First-principles data

Ba2GeO4 (Pna21), interstitial Cl
functional: the study of a defect (r2SCAN, against HSE06's band edges, with one trapped carrier's self-interaction removed)
defect's formation energy in mid-gap, under the growth that favours it: 2.41 eV
mid-gap cost of interstitial Cl from its element: 0.66 eV

CrSi2 (Cccm), no spin
functional: DFT-r2SCAN
energy of formation: -0.25 eV per atom
measured: CrSi2 (P6222): formation enthalpy -23.1 kcal/mol (298 K)

rhombohedral NbCrCoNiO6 (R3, rhombohedral)
functional: r2SCAN+rVV10
largest atomic moment: 2.48 μB
magnetisation: 0.46 T
lead of parallel spins over the best other order: -45 meV per magnetic atom

orthorhombic lithium titanyl arsenate (LiTiO(AsO4)) (Pnma, orthorhombic), neutral oxygen-site vacancy (V_O)
functional: DFT-r2SCAN
change of the net moment by a vacancy: 0.00 μB

triclinic BiAs3O6 (P-1, triclinic)
functional: DFT-r2SCAN
bulk modulus: 19 GPa

(2 1 3) tetragonal Al3Li surface (I4/mmm, tetragonal)
functional: DFT-r2SCAN
work function: 3.77 eV

cubic Al3Y5Se12 (Ia-3d, cubic), neutral selenium-site vacancy (V_Se)
functional: r2SCAN+rVV10
change of the net moment by a vacancy: 0.00 μB

tetragonal MoTaN (P4/nmm, tetragonal)
functional: DFT-HSE06
calculated band gap: 0.00 eV

orthorhombic silver metasilicate (Ag2SiO3) (Cmc21, orthorhombic)
functional: HSE06+D3
net moment: 0.00 μB per atom

trigonal ScBr2 (P-3m1, trigonal)
functional: r2SCAN+D4
exfoliation energy: 11.6 meV/Å²

Ni2Pt3Au2 (I4/mmm), (001) surface, slab: large
functional: DFT-r2SCAN
adsorption energy of H by r2SCAN: -0.05 eV
adsorption energy of CO by r2SCAN: -0.62 eV
adsorption energy of H less that of CO by r2SCAN: 0.57 eV

trigonal RuRh6Te8 (P-3m1, trigonal)
functional: r2SCAN+rVV10
volume: 20.8 Å³ per atom

monoclinic Al2ZnSiN4 (Pc, monoclinic)
functional: DFT-r2SCAN
density: 4.08 g/cm³
energy above competing phases: 13 meV/atom
cohesive energy: 5.35 eV/atom

tetragonal MgLi2GeS4 (I-4, tetragonal)
functional: DFT-HSE06
calculated band gap: 4.08 eV

tetragonal SnSc2Ba2Sb (P4/nmm, tetragonal)
functional: r2SCAN+rVV10
energy of formation: -0.85 eV per atom

cubic Al31CeN32 (P-43m, cubic)
functional: DFT-r2SCAN
energy of formation: -1.56 eV per atom